Calculated properties

According to r2SCAN meta-GGA, tetragonal Ge9Si (space group I-4m2) has a shear modulus μ of 57 GPa and a Young modulus of 136 GPa.
At the DFT (PBEsol) level, tetragonal Ti3Te2 (space group I4/mmm) shows a shear modulus μ of 37 GPa and a Young modulus of 89 GPa.
According to r2SCAN meta-GGA, monoclinic YBiHf2O7 (space group Cc) has a shear modulus μ of 71 GPa and a Young modulus of 169 GPa.
At the r2SCAN meta-GGA level, tetragonal PbSnSe4 (space group P4122) shows a shear modulus μ of 18 GPa and a Young modulus of 46 GPa.
At the r²SCAN+rVV10 level, monoclinic In4Te7Se3 (space group Pm) shows a shear modulus μ of 17 GPa and a Young modulus of 42 GPa.
According to r²SCAN+rVV10, rhombohedral Na5Ca2N (space group R-3m) has a shear modulus μ of 7 GPa and a Young modulus of 19 GPa.
According to r2SCAN meta-GGA, trigonal CaAl2Si2 (space group P-3m1) has a shear modulus μ of 47 GPa and a Young modulus of 115 GPa.
At the r2SCAN meta-GGA level, Ca2PdSi (space group P21/m) shows a shear modulus μ of 20 GPa and a Young modulus of 52 GPa.
At the r2SCAN meta-GGA level, NaSc5Ni4Bi4Te2 (space group P3m1) shows a shear modulus μ of 40 GPa and a Young modulus of 99 GPa.
According to r2SCAN meta-GGA, orthorhombic Lu3GeS2 (space group Immm) has a shear modulus μ of 64 GPa and a Young modulus of 156 GPa.
According to r2SCAN meta-GGA, ScAs (space group P63/mmc) has a shear modulus μ of 62 GPa and a Young modulus of 151 GPa.
At the r²SCAN+U level, orthorhombic MgFeF4 (space group Cmmm) shows a shear modulus μ of 39 GPa and a Young modulus of 104 GPa.
According to r²SCAN+rVV10, monoclinic Li3Pb2Lu3Te8 (space group P2/m) has a shear modulus μ of 22 GPa and a Young modulus of 56 GPa.
At the r²SCAN+rVV10 level, hexagonal KNbSe2 (space group P63/mmc) shows a shear modulus μ of 41 GPa and a Young modulus of 102 GPa.
At the DFT (PBEsol) level, hexagonal LaPd2Cd3 (space group P6/mmm) shows a shear modulus μ of 29 GPa and a Young modulus of 79 GPa.
At the r²SCAN+rVV10 level, orthorhombic SrPdO3 (space group Pnma) shows a shear modulus μ of 70 GPa and a Young modulus of 183 GPa.
At the r²SCAN+U level, monoclinic UWO6 (space group P21/c) shows a shear modulus μ of 20 GPa and a Young modulus of 44 GPa.
At the DFT (PBEsol) level, tetragonal Sc2ZrC4 (space group P4/mmm) shows a shear modulus μ of 77 GPa and a Young modulus of 201 GPa.
At the r2SCAN meta-GGA level, Fe4Ru4AlSi7 (space group P-43m) shows a shear modulus μ of 103 GPa and a Young modulus of 272 GPa.
At the r2SCAN meta-GGA level, Co4Sn6Te3S3 (space group R-3) shows a shear modulus μ of 54 GPa and a Young modulus of 132 GPa.
According to r2SCAN meta-GGA, trigonal Hf6O (space group P-31c) has a shear modulus μ of 67 GPa and a Young modulus of 173 GPa.
At the r2SCAN meta-GGA level, Si2OS3 (space group P-4n2) shows a shear modulus μ of 20 GPa and a Young modulus of 43 GPa.
At the r²SCAN+rVV10 level, monoclinic CuCrS2 (space group P21/m) shows a shear modulus μ of 43 GPa and a Young modulus of 108 GPa.
At the r²SCAN+U level, Zr4TiO5 (space group P31m) shows a shear modulus μ of 126 GPa and a Young modulus of 311 GPa.
At the r2SCAN meta-GGA level, monoclinic RbBa3O2 (space group P21/m) shows a shear modulus μ of 3 GPa and a Young modulus of 8 GPa.
At the r2SCAN meta-GGA level, V2MoTc (space group Fm-3m) shows a shear modulus μ of 108 GPa and a Young modulus of 283 GPa.
At the DFT (PBEsol) level, rhombohedral BiGaO3 (space group R3c) shows a shear modulus μ of 48 GPa and a Young modulus of 128 GPa.
At the r2SCAN meta-GGA level, rhombohedral HfTa2MoC4 (space group R-3m) shows a shear modulus μ of 216 GPa and a Young modulus of 528 GPa.
According to r2SCAN meta-GGA, tetragonal Mo9Si7 (space group I-42m) has a shear modulus μ of 115 GPa and a Young modulus of 297 GPa.
According to r²SCAN+rVV10, tetragonal Nb5SiSb2 (space group I4/mcm) has a shear modulus μ of 95 GPa and a Young modulus of 243 GPa.
At the r2SCAN meta-GGA level, orthorhombic CaAg2Si2 (space group Pmma) shows a shear modulus μ of 34 GPa and a Young modulus of 89 GPa.
According to r²SCAN+rVV10, orthorhombic K3InSb2 (space group Ibam) has a shear modulus μ of 7 GPa and a Young modulus of 18 GPa.